Computed values

HSE06 on r²SCAN geometries gives an In atom (bonded to 5 O at 2.09 to 2.16 Å) in amorphous In2O3 (defect-free, quenched sample 4) (remark: such values missed their lab check, which had only other elements; a learned potential made the glass) a quadrupole coupling C_Q of ¹¹⁵In of 238 MHz. r2SCAN meta-GGA gives Fe on Ga's site at the As core of the 30° Shockley partial in GaAs (F-43m) (Burgers vector 1/6⟨112⟩, line along ⟨110⟩, glide plane (111), core structure: glide set, with its core atoms paired along the line, one defect per 16.0 Å of line) a distance from Fe to its nearest atom (in the bulk, charge -1) of 2.42 Å, a Löwdin charge of Fe (in the bulk, charge -1) of 0.96 e and a Hirshfeld moment of Fe (in the bulk, charge -1) of 3.33 μB. transition-state theory on PBEsol with r²SCAN+rVV10's prefactor gives a single Bi adatom on Cu(111) (remark: the same calculation in r2SCAN+rVV10 missed its lab check on barriers; only a scale, as the barrier is under 3 kT) a rate per path of hopping in the easiest direction (25 °C) of 2.8e+11 s⁻¹, a rate per path of hopping in the easiest direction (100 °C) of 3.6e+11 s⁻¹, a rate per path of hopping in the easiest direction (250 °C) of 4.8e+11 s⁻¹ and a rate per path of hopping in the easiest direction (400 °C) of 5.7e+11 s⁻¹. optB88-vdW//rev-vdW-DF2 gives the reaction 4 RhAl(s) + Rh(acac)3(g) → 2 Al2O3(s) + 5 Rh(s) + 39/4 C(s) + 21/4 CH4(g) (acac: acetylacetonate) (remark: this method missed its lab check, putting depositions too far uphill) an electronic reaction energy of -17.18 eV, a reaction free energy with each gas at 1 bar (200 °C) of -19.26 eV, a reaction free energy with each gas at 1 bar (300 °C) of -19.60 eV and a reaction free energy with each gas at 1 bar (400 °C) of -19.93 eV. RPBE ΔSCF on r²SCAN+rVV10 geometries gives a C atom (bonded to H, C and N) of intact adsorbed pyridine on bare, unpassivated (001) surface of the C54 polymorph of TiSi2 (coverage 0.64 per nm²) (remark: not checked against measurements; the thin slab distorts; the surface is metastable, as it has a lower form) a core-level C 1s binding-energy shift (relative to C bonded to H, N and C in gaseous pyridine, after adding the adsorbate-free surface's work function) of -2.81 eV. transition-state theory on optB88-vdW//r²SCAN+rVV10 predicts that Mo(CO)6 adsorbed on a full inhibitor layer of methanesulfonic acid (bound by MeSO3H + OH* → CH3SO3* + H2O; 3.4 per nm²), less one molecule per cell, on amorphous SiO2 surface with an OH density of 4.1 nm⁻² (1.45 nm² cell, gas at 10 Pa) (remark: not checked against measurements; one patch of a glass that a learned potential made; the slab has a lower form; with estimated vibrations) has a log10 of the equilibrium fractional coverage by the intact molecule, ignoring reactions (250 °C) of -2.6. r2SCAN meta-GGA gives low-density a-InGaZnO4 (5.53 g/cm³) with interstitial Cl (at a site where it rests at charge -1 as a chloride ion, with Cl bonded to Zn at 2.24 Å, Zn at 2.36 Å, Fermi level at the conduction band minimum, against ½Cl2) (remark: a learned potential made the glass; not checked against measurements; one site in one model) a formation energy (charge -1) of -1.39 eV. HSEsol predicts that Ta_Ga in wurtzite GaN (in its lowest form at each charge) (remark: not checked against measurements) has a relaxation volume (charge +1, Fermi level at the valence band top) of 5.9 Å³, a relaxation volume (charge +1, Fermi level at the conduction band bottom) of 11.7 Å³, a slope of the formation energy with tensile biaxial strain in the (001) plane (charge +1, Fermi level at the valence band top) of -193 meV/%, a slope of the formation energy with tensile strain under uniaxial stress along [100] (charge +1, Fermi level at the valence band top, minimum over orientations) of -85 meV/% and a slope of the formation energy with tensile strain under uniaxial stress along [100] (charge +1, Fermi level at the valence band top, maximum over orientations) of -55 meV/%.